First-principles data

| compound | symmetry | method | average DOS within approximately ±0.4 eV of the Fermi level [states/eV per atom] |
|---|---|---|---|
| MoAl2 | Cmmm | DFT (PBE) | 0.663 |